compound & symmetry & functional & result \\
\hline
Rb$_{4}$NaPa$_{3}$Te$_{8}$ & R$\bar{3}$m, No. 166 & r2SCAN+rVV10 & mean Bader charge (Rb) 0.78 e; mean Bader charge (Na) 0.85 e; mean Bader charge (Pa) 1.89 e; mean Bader charge (Te) -1.20 e \\
ScIrPdGa & I$\bar{4}$m2, No. 119 & r²SCAN & mean Bader charge (Sc) 1.61 e; mean Bader charge (Ir) -1.34 e; mean Bader charge (Pd) -0.67 e; mean Bader charge (Ga) 0.40 e \\